Simulation summary

orthorhombic Fe-Co-Ru compound FeCo2Ru5 (Cmmm) was studied in r2SCAN meta-GGA (remark: not the ground state), where its magnetic moment per atom equals 0.56 μB/atom.
vacancy-ordered double perovskite rubidium hexachloroplatinate (Fm-3m) (+1% (001) biaxial strain) was studied in r2SCAN meta-GGA (remark: without LO-TO splitting), where its maximum zone-center phonon frequency (no LO-TO splitting) equals 337 cm^-1.